Crystal & Case & Method & Remark & ²H quadrupole coupling constant C_Q [MHz] & Quadrupole asymmetry parameter η \\
\hline
low-density amorphous InGaZnO4 (4.75 g/cm³) & H atom (neighbours In at 1.79 Å (which has 5 O); nearest O at 2.59 and 2.78 Å) at interstitial H (charge -1; as H on metal; nearest metals In at 1.8 Å, Ga at 2.8 Å, In at 3.1 Å, In at 3.1 Å and Zn at 3.2 Å) & HSE06 on r2SCAN geometries & such values missed their lab check, which had only other elements; a learned potential made the glass; usually not the lowest form at this charge & 0.047 & 0.06 \\